Task: estimate the B3LYP-D4/C-PCM result for the first intermediate in the aqueous cleavage of the Ge-Ge bond of Ge(OH)3-GeH3 (a cluster model of germanium) by water (helped by H3PO4) (3 further explicit waters, etchant at 1 mol/L, associative path; at this point: adduct).
Answer: Ge-Ge distance (bond to the leaving group) 2.436 Å

Task: estimate the B3LYP-D4/C-PCM result for the transition state in the aqueous cleavage of the Ge-Ge bond of GeH2(GeH3)-GeH3 (a cluster model of germanium) by HF (1 further explicit water, etchant at 1 mol/L, direct path with no adduct; at this point: Ge-F forms, Ge-Ge breaks and H transfer).
Answer: Ge-Ge distance (bond to the leaving group) 2.771 Å, magnitude of the imaginary frequency 814 cm-1, Ge-F distance (forming bond) 2.859 Å and angle between the forming bond and the bond to the leaving group 66 degrees

Q: What does B3LYP-D4/C-PCM give for the transition state in the aqueous oxidation of the Ge-Ge bond of GeH2(GeH3)-GeH3 (a cluster model of germanium) by H2O2 (4 further explicit waters, etchant at 1 mol/L, one-step oxidation; at this point: 2 Ge-O bonds form, Ge-Ge breaks and O-O breaks)?
A: The Ge-Ge distance (bond to the leaving group) is 2.545 Å, the magnitude of the imaginary frequency is 512 cm-1, the Ge-O distance (forming bond) is 2.372 Å and the angle between the forming bond and the bond to the leaving group is 57 degrees.

Task: estimate the B3LYP-D4/C-PCM result for the second transition state in the aqueous cleavage of the Ge-Ge bond of Ge(GeH3)3-GeH3 (a cluster model of germanium) by OH⁻ with N(CH3)4⁺ (3 further explicit waters, etchant at 1 mol/L, its parts already together, direct path with no adduct; at this point: H transfer).
Answer: Ge-Ge distance (bond to the leaving group) 4.227 Å and magnitude of the imaginary frequency 1343 cm-1